a (10-10)-oriented rhombohedral V3Mo3Sb2 surface in R32, #155 (film 10.1 angstroms in thickness) was studied in DFT (LDA), where its calculated band gap equals 0.00 eV.

Within PBEsol+U+SOC, a Ni substitutional on Cu (Ni_{Cu}) in rhombohedral Sr2CuO2At in R-3m, #166 (sublattice concentration 1/4) is found to have a net spin moment of the cell of 0.976 μB, a largest spin moment on one atom of 0.967 μB and a largest orbital moment on one atom, in size of 0.877 μB.